compound, symmetry, theory, computed onset–gap separation (E_onset − E_gap) [eV], direct-transition absorption onset at α = 10 × 10⁴ cm⁻¹ [eV], α at 589 nm (direct transitions only) [per μm], maximum theoretical PV efficiency for a 0.5-micrometer-thick absorber (direct absorption only) [%]
Fr2USe3, Cmcm, r2SCAN+rVV10 shifted to the HSE06 gap, 0.32, 3.75, 0.00, 2.6